When the Σ19 (532)[-111] symmetric tilt grain boundary in diamond-cubic Ge is calculated with DFT (r2SCAN) (remark: a lower structure may exist; may depend on the cell's size), the nearest-neighbour Ge–Ge distance is 2.38 angstrom.